First-principles data

cobalt aluminide in Pm-3m, cubic ([111] tensile deformation with full transverse and shear relaxation) was studied in DFT-r2SCAN (remark: run without spin, though a magnetic state lies lower at the highest stress), where its transverse strain perpendicular to the loading direction and to [1-10] at 30% tensile strain equals -5.3 % and its transverse strain perpendicular to the loading direction and to [1-10] at 32.5% tensile strain equals -5.7 %.
Within RPBE on rescaled r²SCAN geometries, an unsupported Ø 1.69 nm nanowire with [110] axial orientation, made of iridium in Fm-3m, cubic (43 atoms per period) is found to have a density of states at the Fermi level of 1.33 states/(eV atom).
Within ωB97X-D3(BJ), gaseous W(NtBu)2(NMe2)2⁺ (doublet, cation of: bis(tert-butylimido)bis(dimethylamido)tungsten (BTBMW)) is found to have a zero-point vibrational energy of 11.413 eV.
Sc on C's site in 3C-SiC in F-43m (charge +1, Sc relaxed off the site, like an interstitial beside a vacancy, no free-carrier scattering, 1e20 defects/cm³) was studied in HSE06 (partly with r²SCAN force constants) + T-matrix and Boltzmann transport (remark: the same calculation in r2SCAN missed its lab check on dopants that give free carriers; the defect's scattering is probably a little low; may not be converged in the phonon mesh; from a small supercell, whose images affect the defect strongly), where its lattice thermal conductivity κ$_L$ at 300 K including only the force-constant perturbation of the defect equals 215 W/(m K).
Within transition-state theory on r²SCAN+rVV10, tricarbonyl(trimethylenemethane)ruthenium adsorbed on a full inhibitor layer of pivalic acid (bound by tBuCOOH → C5H9O2* + ½ H2; 3.8 per nm²) on clean Ru(0001) (1.57 nm² supercell) (remark: not checked against measurements; with estimated vibrations) is found to have an Arrhenius desorption activation energy of the intact molecule at 250 °C of 0.51 eV, a log10 of the pre-exponential factor for molecular desorption in s⁻¹ at 250 °C of 17.6, a log10(k$_{des}$/s⁻¹) for molecular desorption at 150 °C of 11.5 and a log10(k$_{des}$/s⁻¹) for molecular desorption at 250 °C of 12.7.
Within transition-state theory on HSE06-D3(BJ)//r²SCAN+rVV10, the reaction Si2H6(g) → SiH3* + SiH3* (dissociative adsorption; the two halves go to facing atoms of two dimer rows) at whichever two nearby dimer atoms give the lowest path (bare Si and bare Si) on clean 2×1 reconstruction of Si(001), using a four-dimer slab cell (1.18 nm² surface cell) (remark: r2SCAN+rVV10 missed its lab check on barriers; a spin crossing wasn't calculated; a state with two lone dangling bonds may have a lower, spin-polarized form) is found to have a log10(k/s⁻¹) from the adsorbed state at 800 °C of 10.4 and a log10(k/s⁻¹) from the adsorbed state at 1000 °C of 10.8.
the gas-phase dissociation GaMe2(GeH3)⁺ → GaMe2⁺ + GeH3 was studied in ωB97M-V//ωB97X-D3(BJ) (remark: not checked against measurements), where its energy of dissociation at 0 K equals 0.61 eV.
Mo$_{\mathrm{i}}$ in monoclinic hafnium oxide in P2$_1$/c, monoclinic (charge +1, spin 1/2, about C1 symmetry, nucleus: Mo with 6 O at 2.10 to 2.23 Å and 3 Hf at 2.58 to 2.70 Å, part of the defect and with the most spin) was studied in r²SCAN on HSE06 geometries (remark: transition-metal guests' couplings missed their lab check; the orbital term is left out, and may be large), where its isotropic ⁹⁵Mo hyperfine coupling a equals -31.9 MHz and its axial ⁹⁵Mo hyperfine coupling b (A∥ = a + 2b) equals -16.1 MHz.